Simulation summary

crystal & symmetry & functional & remark & formation energy [eV/atom] \\
\hline
AlRe$_{4}$W & F$\bar{4}$3m & vdW-DF-cx & - & 0.3 \\
CuCr$_{3}$ & Cmmm & RPA@r2SCAN & - & 0.1 \\
Ta$_{2}$Si$_{2}$CGe$_{3}$ & Cmm2 & r2SCAN+rVV10 & doubtful: it includes the strain energy of another functional's geometry & 0.3 \\
Co$_{8}$Zr$_{3}$Sc & R3m & r²SCAN & doubtful: a missing or small moment may come from starting with too little spin, or none & -0.2 \\
PdNiCo$_{2}$ & P4/nmm & MS1 & doubtful: it includes the strain energy of another functional's geometry & -0.1 \\
VAs & I41md & GGA-PBEsol & - & -0.5 \\
SnGeSc4S8 & R3m, rhombohedral & DFT-LDA & doubtful: it includes the strain energy of another functional's geometry & -1.5 \\
Ca$_{4}$SiGeO$_{8}$ & Cmmm & HSE & - & -2.8 \\